DFT results

crystal  space group  system  theory  remark  mean atomic volume [Å³/atom]
Ba2In3Sn  Cm  -  r²SCAN+SOC  -  33.3
Hf2VPd2  I4/mmm  -  GGA-PBEsol  -  17.1
GdCuO2  P6_3/mmc  -  rigid-ion Morse (force field)  doubtful: it relaxed to a cell whose proportions differ from the given one's by over 8%  15.8
Hf2RuN3  I4/mmm  -  HISS  -  11.0
Zn6PbS6Se  R3m  -  r²SCAN  -  21.7
ScAl3N4  Amm2  at 2 gigapascals  DFT-LDA  -  11.0
BaRuP  P4/nmm  -  AM05  -  25.4
GaIn3Sb3As  Pmm2  -  DFT-LDA  -  30.5